{"compound": "(100) CoGa₂ surface", "space_group": "No. 139", "system": "d_slab = 7.9 Å", "method": "TM", "density of electronic states g(E) within roughly 0.2 eV on either side of the Fermi level [states/eV per atom]": 0.703}
{"compound": "Rh₇Al₃", "space_group": "No. 12", "method": "r2SCAN-L", "density of electronic states g(E) within roughly 0.2 eV on either side of the Fermi level [states/eV per atom]": 0.746}